crystal; space group; functional; lowest optical-branch frequency at the BZ center (negative for an imaginary mode) [cm⁻¹]
LaTaAs2 (lanthanum tantalum arsenide); R-3m; MACE-MPA-0 (machine-learned potential); 80.90